BLYP predicts that substitutional Sb on the Pt site in CsF₆HPt [No. 5] (substituted fraction x = 1/4) has a total spin moment ms of the cell of 1 Bohr magnetons and a largest atomic spin magnetic moment of 0.309 Bohr magnetons.
HSE06 gives the (100) surface of Fe4Pt3Pd2 [C2/m] (8.0 Å film) (remark: doubtful: it includes the strain energy of another functional's geometry) a specific surface energy of 1.81 J m-2.